Calculations on tetragonal ordered In0.2Al0.8P(100) surface (space group I-4, #82) (t_film = 13.1 Å) with AM05 yield an electron affinity of 4.2 eV.
With HSE06, we obtain for a lead substitutional on vanadium (Pb_V) in monoclinic CaV2O6 (space group C2/m, #12) (1 out of 6) (remark: doubtful) a calculated widest gap near the Fermi level of 2.758 eV.
Calculations on tetragonal ScMo2Al4(101) surface (space group I4/mmm, #139) (t_film = 8.2 Å) with HSE06 (remark: doubtful: it includes the strain energy of another functional's geometry) yield a surface energy of 1.9 J/m2.
Calculations on hexagonal ZrPtSi (space group P-62m, #189) with r2SCAN+D3(BJ) yield a calculated band gap of 0.0 eV.
Calculations on a neutral germanium vacancy defect (VGe) in monoclinic Mg2RhAl4Ge2 (space group C2/m, #12) (36-atom supercell, elemental reference states) with SCAN (remark: doubtful: it includes the strain energy of another functional's geometry) yield a defect formation energy of 1.7 eV.
With rSCAN, we obtain for a neutral C vacancy in Ge7C (space group P-43m) (32-atom cell, C-rich) (remark: doubtful: it includes the strain energy of another functional's geometry) a defect formation energy of 0.1 eV.
With r2SCAN, we obtain for monoclinic Co4PtNi8(100) surface (space group C2/m, #12) (t_film = 7.8 Å) a mean distance to the nearest neighbour of 2.408 Å, a distance between the film's outermost nuclei of 7.249 Å and a shortest distance between two atoms of 2.341 Å.
Calculations on the (100) surface of La2Ir2Pt2P3 (space group I-4m2) (4.1 Å film) with r2SCAN yield a surface energy of 1.5 J/m2.
Calculations on cubic MnNiSn(110) surface (space group F-43m, #216) (t_film = 4.1 Å) with r2SCAN+rVV10 (remark: doubtful) yield a spin polarisation near the Fermi level of -29.63 %.
Calculations on orthorhombic La4Pt2AuPb (space group Pmm2, #25) with PET-OMAD-S (machine-learned potential) yield a volume of 27 Å³/atom.
With r2SCAN+D3(BJ)-ATM, we obtain for a barium substitutional on lanthanum (BaLa) in rhombohedral RbK2LaBr6 (space group R3, #146) (1 out of 4) a substitution energy of 3.1 eV.
Calculations on orthorhombic GaB4As5 (space group Imm2, #44) with r2SCAN yield a lattice constant a of 3.489 Å, a lattice constant b of 17.58 Å, a lattice constant c of 4.974 Å, a density of 5.307 g/cm³, a mean distance to the nearest neighbour of 2.111 Å and a shortest distance between two atoms of 2.073 Å.